{"compound": "RuAl", "space_group": "Pm-3m", "system": "substitutional Cr on the Al site at the [001](110) unstable stacking fault", "method": "r2SCAN meta-GGA", "remark": "this method probably overstates the magnetism", "magnetic moment of Cr at the site nearest the fault plane [μB]": 0.19, "local magnetic moment on Cr in the bulk-like region away from the fault [μB]": 0.01}
{"compound": "wurtzite GaN", "space_group": "P63mc", "system": "B on Ga's site next to a vacancy of N, charge +1, atom: B with 3 N at 1.53 Å, part of the defect", "method": "PBEsol ΔSCF on r2SCAN geometries", "remark": "such values missed their lab check, which had only other elements", "ΔE_B(B 1s) relative to B_Ga (q = 0) [eV]": 0.26}
{"compound": "zinc-blende GaP", "space_group": "F-43m", "system": "vacancy on the P sublattice, charge -1, atom: P with 4 Ga at 2.35 to 2.38 Å, 3.9 Å from the defect", "method": "HSE06 ΔSCF on r2SCAN geometries", "remark": "such values missed their lab check, which had only other elements", "P 2p core-level shift relative to the perfect crystal [eV]": -0.45}
{"compound": "single Ir atom adsorbed on Rh(100)", "method": "transition-state theory on r2SCAN+rVV10", "remark": "this method missed its lab check on barriers; the program warned about an electronic state; functionals disagree on its spin; the prefactor is assumed, and may be tenfold off", "single-path rate of place exchange between adatom and surface atom at 25 °C [s⁻¹]": 0.00066, "single-path rate of place exchange between adatom and surface atom at 100 °C [s⁻¹]": 0.87, "single-path rate of place exchange between adatom and surface atom at 250 °C [s⁻¹]": 3100, "single-path rate of place exchange between adatom and surface atom at 400 °C [s⁻¹]": 290000}
{"compound": "vacuum-separated HfO2 (001) slab containing 2 cation planes and constructed from the non-centrosymmetric orthorhombic structure (space group Pca2_1)", "system": "polar axis along c, bare slab, optimized in-plane lattice constants, areas and face labels from the as-cut cell and its polarization", "method": "r2SCAN+rVV10", "remark": "not checked against measurements; the film left that phase as it relaxed, and what it became depends on the search", "avg. O bond length (O CN = 2, positive polar face) [Å]": 1.95, "average net atomic charge (Bader) of oxygen with 2 cation neighbors at the polarization's positive face [e]": -1.22, "avg. O bond length (O CN = 4, positive polar face) [Å]": 2.21, "average net atomic charge (Bader) of oxygen with 4 cation neighbors at the polarization's positive face [e]": -1.37}
{"compound": "Hf0.5Zr0.5O2 in the polar orthorhombic Pca2_1 phase", "system": "Hf16Zr16O64 SQS (one configuration), (011) film, in-plane strain -3% biaxial, single domain, long axis labelled 1, polarization axis labelled 3 with its sense taken from the fluorite parent", "method": "DFT-LDA", "remark": "not checked against measurements", "effective thin-film piezoelectric coefficient d33,f (substrate-clamped, along the surface normal) [pm/V]": -1.23}
{"compound": "vacuum-separated ZrO2 (001) slab containing 6 cation planes and constructed from the non-centrosymmetric orthorhombic structure (space group Pca2_1)", "system": "polar c axis, 3 H2O adsorbed on each surface per 27 Å² cell, surfaces labeled by the as-cut polarization", "method": "r2SCAN+rVV10", "remark": "not checked against measurements", "energy of the uncleaved crystal above the bulk monoclinic phase (space group P21/c) [meV per cation]": 34.8}
{"compound": "amorphous In-Ga-O with In:Ga = 1:1", "system": "O atom (bonded to 3 In and 1 Ga; 2.86 Å from the defect) at an O vacancy (charge 0; the missing O was bonded to 1 In and 2 Ga; nearest metals Ga at 1.4 Å, Ga at 1.6 Å, In at 2.6 Å, In at 3.8 Å and In at 3.9 Å)", "method": "r2SCAN meta-GGA", "remark": "not checked against measurements; a learned potential made the glass; with the core hole its sign may differ", "O 1s binding energy shift without final-state effects, relative to the O average in the defect-free film [eV]": -0.11, "initial-state chemical shift of the O 1s XPS binding energy from the same atom's defect-free value [eV]": -0.09}
{"compound": "gas-phase reaction Ni(allyl)Cp + Si2H6 → NiHCp + CH2CHCH2SiH2SiH3", "method": "transition-state theory with Eckart tunneling on ωB97M-V//ωB97X-D3(BJ)", "remark": "not checked against measurements; part of the path wasn't followed, so the barrier may be higher; needs a change of spin, so may be far slower", "decadic logarithm of the infinite-pressure rate coefficient in cm³ s⁻¹ molecule⁻¹ for the singlet route at 100 °C": -27.3, "decadic logarithm of the infinite-pressure rate coefficient in cm³ s⁻¹ molecule⁻¹ for the singlet route at 200 °C": -24.6, "decadic logarithm of the infinite-pressure rate coefficient in cm³ s⁻¹ molecule⁻¹ for the singlet route at 300 °C": -22.8, "decadic logarithm of the infinite-pressure rate coefficient in cm³ s⁻¹ molecule⁻¹ for the singlet route at 400 °C": -21.5}
{"compound": "4H-SiC", "system": "complex of Be incorporated on the Si sublattice and H in an interstitial position, 4H polytype, charge -1, nearly C3v symmetry, local vibrational mode: the 4th highest of 4, in a phonon gap", "method": "r2SCAN meta-GGA", "mode kinetic energy fraction on the defect H": 0.11, "mode kinetic energy fraction on the defect Be": 0.07, "fraction of the mode's kinetic energy on a nearby Si atom": 0.07, "mode KE fraction on one C at 1.79 Å from defect Be (higher of 2 values)": 0.07, "kinetic energy fraction of the mode localized on a C neighbor at 1.07 Å from the defect H": 0.03, "kinetic energy fraction of the mode localized on a C neighbor at 1.80 Å from the defect Be": 0.03}
{"compound": "amorphous Ga-Zn-O with Ga:Zn = 2:1", "system": "Ga atom (bonded to 4 O; 3.24 Å from the defect) at interstitial H (charge -1; as H on metal; nearest metals Ga at 1.7 Å, Ga at 1.8 Å, Ga at 3.2 Å, Ga at 3.3 Å and Ga at 3.6 Å)", "method": "r2SCAN meta-GGA", "remark": "not checked against measurements; a learned potential made the glass; usually not the lowest form at this charge; includes a lasting rearrangement of the glass; without the cell's charged background, about 0.2 eV higher per unit of positive charge; with the core hole its sign may differ", "Ga 1s binding energy shift without final-state effects, relative to the Ga average in the defect-free film [eV]": -0.42, "initial-state chemical shift of the Ga 1s XPS binding energy from the same atom's defect-free value [eV]": -0.11}
{"compound": "cubic In2O3", "system": "Cu incorporated on the In sublattice, charge +1, spin 3/2, on the In site with 6 O at a mean 2.18 Å, about C1 symmetry, nucleus: O with 1 Cu at 2.02 Å and 2 In at 2.26 to 2.37 Å, 2.02 Å from the atom with the most spin", "method": "r2SCAN on HSE06 geometries", "remark": "the ground state is unsure; in a test radical the isotropic part was over 25% off the all-electron value", "¹⁷O hyperfine coupling (A_xx + A_yy + A_zz)/3 [MHz]": -40.8, "electron–nuclear dipolar coupling constant T for ¹⁷O (A∥ = A_iso + 2T) [MHz]": -28.8}
{"compound": "the reaction CH3N(CH2)CH3* → CH3N(CH2)CH2* + H* on Mo(110)", "method": "optB88-vdW//rev-vdW-DF2", "remark": "not checked against measurements", "ΔE of reaction with adsorbates at infinite separation [eV]": -0.40}
{"compound": "reaction CoI* → Co* + I* on the Co/Si-terminated CoSi(100) surface", "method": "optB88-vdW//rev-vdW-DF2", "remark": "this method puts whole depositions too far uphill", "ΔE of reaction with adsorbates at infinite separation [eV]": 0.76}
{"compound": "gaseous CuCp(thf)", "system": "name: (cyclopentadienyl)(tetrahydrofuran)copper", "method": "binary-encounter-Bethe (BEB) theory on Hartree-Fock orbitals with an ωB97M-V threshold", "remark": "not checked against measurements; Hartree-Fock's electronic state may differ from DFT's", "σ_ion (total, electron impact, 8 eV) [Å²]": 0.545, "σ_ion (total, electron impact, 10 eV) [Å²]": 1.56, "σ_ion (total, electron impact, 12 eV) [Å²]": 2.44, "σ_ion (total, electron impact, 15 eV) [Å²]": 4.29, "σ_ion (total, electron impact, 20 eV) [Å²]": 8.63, "σ_ion (total, electron impact, 30 eV) [Å²]": 15.9}
{"compound": "net reaction RuO4(g) + 4CO(g) = Ru(s) + 4CO2(g)", "method": "CCSD(T) with measured sublimation enthalpies", "Δ_rH(298 K) [eV]": -9.43}
{"compound": "a-SiO2 slab with 4.1 surface OH per nm²", "system": "reaction Ru(tmm)(CO)3 → Ru(tmm)(CO)2* + CO (Ru(tmm)(CO)3 = tricarbonyl(trimethylenemethane)ruthenium) at a full inhibitor layer of CF3COOH (bound by CF3COOH + OH* → C2O2F3* + H2O; 3.4 per nm²), 1.45 nm² surface unit cell", "method": "HSE06-D3(BJ)//r2SCAN+rVV10", "remark": "not checked against measurements; one patch of a glass that a learned potential made; the slab has a lower form", "reaction energy from the separated reactants to the adsorbed products [eV]": 1.67}
{"compound": "otherwise H-covered Si(110)", "system": "reaction SiH2Cl2(g) → SiHCl2* + H* (dissociative adsorption; SiHCl2 goes to the Ge atom and H to the Si atom) at two bonded surface atoms (bare Si and bare Ge), 1.25 nm² cell", "method": "r2SCAN+rVV10", "zero-point correction to E_a from the adsorbed state [eV]": -0.01, "ZPE(TS) − ZPE(separated reactants) [eV]": 0.00, "ZPE contribution to the adsorption energy of the precursor state before reaction [eV]": 0.00, "change in the product's energy relative to the separated reactants on including ZPE [eV]": 0.04}
{"compound": "CoSi2(553)", "system": "fluorite structure, unreconstructed, stoichiometric, vicinal to (111), terraces terminated by a complete Si-Co-Si trilayer, most stable edge termination in PBEsol at mid-range chemical potentials, lowest-coordinated atom 6-fold Co", "method": "RPBE on rescaled PBEsol geometries", "remark": "not checked against measurements", "γ_surf [J/m2]": 1.5}
{"compound": "otherwise hydrogen-covered silicon (110) face", "system": "band of the Si-H stretch of SiH bonded to three Si (3 modes per cell) at the reacting site after the step SiHCl3(g) → SiHCl2* + Cl* (at two bonded surface atoms (bare Si and bare Si)), 1.3 nm² supercell", "method": "GGA-PBEsol", "remark": "not checked against measurements; the product may have lower forms", "IR intensity per cell with the field normal to the surface [km/mol]": 9.9}
{"compound": "TiSi2", "space_group": "Fddd", "system": "S in an interstitial position, lattice parameters ordered a < b < c", "method": "LAK + defect scattering theory", "remark": "not checked against measurements; a host atom left its site as it relaxed", "isotropic average of the dilute-limit defect resistivity per at.% [μΩ cm per at.%]": 15.3}
{"compound": "the gas-phase dissociative electron attachment e⁻ + SiOClBr → SiOCl⁻ + Br", "method": "ωB97M-V//ωB97X-D3(BJ)", "remark": "not checked against measurements", "E_th (thermochemical, 0 K) [eV]": 0.33}
{"compound": "Si-N bond scission by aqueous H3PO4 in Si(NH2)(OH)2-N(SiH3)2 (a model cluster for Si3N4)", "system": "1 M etchant, 3 more waters treated explicitly, associative channel", "method": "ωB97M-V/C-PCM//B3LYP-D4", "remark": "this method missed its lab check; the change with temperature is unreliable; probably overstates the barrier, as another protonated group would leave first; ωB97M-V's Si-N barriers are far below those from measured etch rates", "log10 of the reaction rate per bond in 1/s from the Eyring equation at 80 °C with 1 M etchant": 5.9, "log10 of the reaction rate per bond in 1/s from the Eyring equation at 160 °C with 1 M etchant": 5.8}
{"compound": "bare W(110)", "system": "ordered monolayer of the amine C4H11N (R-NH2 → RNH2*, R = butyl)", "method": "r2SCAN+rVV10 on rev-vdW-DF2 geometries", "remark": "this kind of calculation missed its lab check", "surface coverage that minimizes the energy per molecule (out of 3.54, 4.04 and 4.72) [molecules/nm²]": 3.54}